Computed values

* α-cristobalite SiO2(101) with a single-silanol density of 4.9 nm⁻², band of the bend of OH bonded to Si and Y (one mode per cell) at the reacting site after the step Y-O-H* + HfCl4 → Y-O-HfCl3* + HCl (earlier: YCp3 binds at O-H and loses Cp as CpH, then H2O replaces the grafted group's Cp with OH, releasing CpH (twice)), slab model with a cell area of 1.6 nm²: rev-vdW-DF2 (remark: not checked against measurements; one OH had gained or lost an atom beforehand, which the equation doesn't show; the product may have lower forms) infrared intensity I_⊥ (per cell, field perpendicular to the surface plane) 52 km/mol